Computed values

MACE-MPA-0 (machine-learned potential) run on NiCu7 in No. 65 finished: lowest optical phonon at the zone centre (negative if imaginary) = 109.5 cm⁻¹